Computed values

1. monoclinic CsFO$_{7}$P$_{2}$Si (P2$_{1}$), substitutional Sn impurity at the P site (SnP) (site 2 of 2), sublattice concentration 1/8: DFT (LDA) total magnetization of the cell 0.979 Bohr magnetons, maximum spin magnetic moment on a single atom 0.600 Bohr magnetons
2. monoclinic BrGa$_{2}$ITe$_{2}$ (Cm), neutral Te-on-I antisite (TeI), simulation box of 36 atoms: BLYP+D3(BJ) total magnetization of the cell 1 Bohr magnetons, maximum spin magnetic moment on a single atom 0.684 Bohr magnetons
3. Mn2CoAl (F-43m), W substituting for Co, 25% W: PBEsol+SOC (remark: doubtful: the moment doesn't fit the electron count, so bands are partly filled on this k-mesh) total magnetization of the cell 24.26 Bohr magnetons, maximum spin magnetic moment on a single atom 3.003 Bohr magnetons, maximum on-site orbital magnetic moment (absolute value) 0.075 Bohr magnetons
4. InSe$_{2}$, neutral missing Se atom (VSe) (next to 3 In) in a sheet, simulation box of 24 atoms: DFT-PBEsol (remark: doubtful) total magnetization of the cell 0.432 Bohr magnetons, maximum spin magnetic moment on a single atom 0.048 Bohr magnetons
5. β-NaFeO2-type MgN$_{2}$Si, substitutional As impurity at the Si site (AsSi), sublattice concentration 1/8: r2SCAN+rVV10 total magnetization of the cell 1 Bohr magnetons, maximum spin magnetic moment on a single atom 0.287 Bohr magnetons
6. BeCdSe2 (I-42d), neutral Be vacancy, 32-atom cell: DFT (LDA) (remark: doubtful) total magnetization of the cell 0.062 Bohr magnetons
7. rhombohedral MoS$_{2}$, substitutional Ge impurity at the Mo site (GeMo), sublattice concentration 1/16: HSE06+D3(BJ) (remark: doubtful) total magnetization of the cell 2 Bohr magnetons
8. In7GaTe3Se5 (P3m1), neutral In vacancy (site 1 of 7), 48-atom cell: r2SCAN+D4 (remark: doubtful) total magnetization of the cell 0.337 Bohr magnetons, maximum spin magnetic moment on a single atom 0.038 Bohr magnetons
9. RbTlI2 (R3m), Cd substituting for Tl, 1 in 7: optB86b-vdW total magnetization of the cell 0.999 Bohr magnetons, maximum spin magnetic moment on a single atom 0.305 Bohr magnetons
10. Ba3NiGe2O8 (P-3m1), Al substituting for Ge, 1 in 4: DFT-PBEsol (remark: doubtful: two programs disagree under PBEsol) total magnetization of the cell 5 Bohr magnetons
11. ZnMoO4 (P2/c), Se substituting for Zn, 1 in 4: DFT-PBEsol (remark: doubtful: the cell isn't fully relaxed) total magnetization of the cell 0.000 Bohr magnetons, maximum spin magnetic moment on a single atom 0.335 Bohr magnetons
12. Rb2CaNiF6 (Fm-3m), Cu substituting for Ni, 1 in 4: r2SCAN+rVV10 total magnetization of the cell 7 Bohr magnetons, maximum spin magnetic moment on a single atom 1.763 Bohr magnetons
13. cubic AlCoLiTa (F$\bar{4}$3m), neutral Al-on-Ta antisite (AlTa), simulation box of 32 atoms: DFT-PBEsol (remark: doubtful: the moment doesn't fit the electron count, so bands are partly filled on this k-mesh) total magnetization of the cell 1.405 Bohr magnetons, maximum spin magnetic moment on a single atom 0.144 Bohr magnetons
14. cubic KNaRbSb (F$\bar{4}$3m), neutral missing Na atom (VNa), simulation box of 32 atoms: PBEsol+D4 (remark: doubtful: the moment doesn't fit the electron count, so bands are partly filled on this k-mesh) total magnetization of the cell 0.779 Bohr magnetons, maximum spin magnetic moment on a single atom 0.091 Bohr magnetons
15. monoclinic Cl$_{4}$W (C2/m), neutral missing Cl atom (VCl) (site 2 of 3), simulation box of 40 atoms: DFT-PBEsol (remark: doubtful) total magnetization of the cell 0.000 Bohr magnetons, maximum spin magnetic moment on a single atom 0.000 Bohr magnetons
16. tetragonal AsCu$_{3}$S$_{4}$ (I$\bar{4}$2m), substitutional Mn impurity at the Cu site (MnCu) (site 1 of 2), sublattice concentration 1/12: HSEsol total magnetization of the cell 4.252 Bohr magnetons, maximum spin magnetic moment on a single atom 4.311 Bohr magnetons
17. Zn4SeTe3 (P-43m), Sb substituting for Zn, 1 in 16: r2SCAN+D3(BJ) total magnetization of the cell 1 Bohr magnetons, maximum spin magnetic moment on a single atom 0.319 Bohr magnetons
18. orthorhombic HfO$_{3}$Sr (Cmcm), substitutional Ce impurity at the Sr site (CeSr) (4-fold site), sublattice concentration 1/8: DFT-r2SCAN (remark: doubtful) total magnetization of the cell 1.542 Bohr magnetons, maximum spin magnetic moment on a single atom 1.278 Bohr magnetons
19. MgZn3W4O16 (P2), neutral Zn-on-W antisite (site 1 of 3), 24-atom cell: HLE16 total magnetization of the cell 4 Bohr magnetons, maximum spin magnetic moment on a single atom 0.944 Bohr magnetons
20. hexagonal Ag$_{2}$Rb$_{2}$SeTe (P$\bar{6}$m2), substitutional Pt impurity at the Ag site (PtAg) (next to 3 Te), sublattice concentration 1/8: DFT-PBEsol (remark: doubtful: the moment doesn't fit the electron count, so bands are partly filled on this k-mesh) total magnetization of the cell 0.652 Bohr magnetons, maximum spin magnetic moment on a single atom 0.178 Bohr magnetons
21. triclinic Bi$_{2}$MnTe$_{4}$ (P$\bar{1}$), substitutional Pb impurity at the Bi site (PbBi) (6-fold site), sublattice concentration 1/8: DFT (LDA) (remark: not the ground state) total magnetization of the cell 19 Bohr magnetons, maximum spin magnetic moment on a single atom 3.953 Bohr magnetons
22. rhombohedral FeMg$_{2}$O$_{6}$Ta (R3), substitutional Ru impurity at the Fe site (RuFe), sublattice concentration 1/4: SOGGA (remark: not the ground state) total magnetization of the cell 16 Bohr magnetons, maximum spin magnetic moment on a single atom 3.935 Bohr magnetons
23. cubic O$_{4}$SiTi (F$\bar{4}$3m), neutral H at an interstitial site ($\mathrm{H_{i}}$), simulation box of 24 atoms: PBEsol+SOC total magnetization of the cell 1 Bohr magnetons, maximum spin magnetic moment on a single atom 0.367 Bohr magnetons, maximum on-site orbital magnetic moment (absolute value) 0.000 Bohr magnetons
24. monoclinic Br$_{6}$MnV$_{2}$ (C2/m), neutral Mn-on-vanadium antisite ($\mathrm{Mn_{V}}$), simulation box of 27 atoms: DFT (LDA) (remark: not the ground state) total magnetization of the cell 34.91 Bohr magnetons, maximum spin magnetic moment on a single atom 4.604 Bohr magnetons
25. monoclinic Ag$_{3}$Ca$_{2}$O$_{6}$Ru (C2/m), substitutional Hg impurity at the Ag site (HgAg) (3-fold site), sublattice concentration 1/9: r2SCAN0 (remark: not the ground state) total magnetization of the cell 8 Bohr magnetons, maximum spin magnetic moment on a single atom 1.978 Bohr magnetons
26. orthorhombic MgO (Ibam), substitutional N impurity at the O site (NO) (site 1 of 3), sublattice concentration 1/24: DFT-PBEsol total magnetization of the cell 1 Bohr magnetons, maximum spin magnetic moment on a single atom 0.599 Bohr magnetons
27. tetragonal BaLi$_{2}$SiTe$_{4}$ (I$\bar{4}$2m), neutral Li-on-Si antisite (LiSi), simulation box of 32 atoms: DFT-PBEsol (remark: doubtful: the moment doesn't fit the electron count, so bands are partly filled on this k-mesh) total magnetization of the cell 1.402 Bohr magnetons, maximum spin magnetic moment on a single atom 0.117 Bohr magnetons
28. Se$_{10}$Sn$_{2}$Ti$_{2}$Zr, neutral missing Se atom (VSe) (next to 1 Sn and 2 Ti) in a sheet, simulation box of 30 atoms: BEEF-vdW total magnetization of the cell 1.992 Bohr magnetons, maximum spin magnetic moment on a single atom 0.480 Bohr magnetons
29. tetragonal CrNbNi$_{14}$ (P4/mmm), neutral Nb-on-Ni antisite (NbNi) (site 5 of 5), simulation box of 32 atoms: DFT-PBEsol (remark: doubtful) total magnetization of the cell 2.966 Bohr magnetons
30. triclinic AsNaNiO$_{4}$ (P$\bar{1}$), neutral native O interstitial ($\mathrm{O_{i}}$), simulation box of 42 atoms: rMS-RPBEl total magnetization of the cell 12 Bohr magnetons, maximum spin magnetic moment on a single atom 1.672 Bohr magnetons
31. monoclinic CdO$_{4}$SiZn (Cm), neutral missing Zn atom (VZn) (6-fold site), simulation box of 28 atoms: BLYP+D3 total magnetization of the cell 1.989 Bohr magnetons, maximum spin magnetic moment on a single atom 0.443 Bohr magnetons
32. trigonal Bi$_{2}$Te (P$\bar{3}$m1), substitutional Mn impurity at the Bi site (MnBi) (site 2 of 3), sublattice concentration 1/24: LAK (remark: doubtful: the moment doesn't fit the electron count, so bands are partly filled on this k-mesh) total magnetization of the cell 4.445 Bohr magnetons, maximum spin magnetic moment on a single atom 4.381 Bohr magnetons